DFT results

* tetragonal CaIr₂Ge₂(101) slab in I4/mmm, Ge termination above Ir: r2SCAN surface energy γ 1.59 J m-2
* CaBe2Ge2-type HoIr₂Si₂(101) slab, half a plane of Ho termination above IrSi: r2SCAN surface energy γ 1.92 J m-2
* ZrW4O12 in I4/mmm, (301) surface, ending in O over half a plane of W and 2 O: r2SCAN surface energy γ 1.00 J m-2
* tetragonal Sc₄Mg₃Hf(104) slab in P4/mmm, Sc₄Mg₃Hf termination above Sc₄Mg₃Hf: r2SCAN surface energy γ 1.27 J m-2
* tetragonal GdNiSb₂(001) slab in P4/nmm, half a plane of Sb termination above Gd: r2SCAN surface energy γ 0.80 J m-2
* CdI2-type zirconium diselenide(0001) slab, Se termination above Zr: r2SCAN+rVV10 surface energy γ 0.16 J m-2
* ramsdellite-type titanium dioxide(101) slab, O termination above TiO: r2SCAN surface energy γ 0.67 J m-2 [measured: TiO2 (rutile, P42/mnm): mean surface energy 2.2 J/m² (surface enthalpy)]
* monoclinic SrZrSi₂O₇(010) slab in P2₁/c, SrZr termination above O: r2SCAN surface energy γ 1.38 J m-2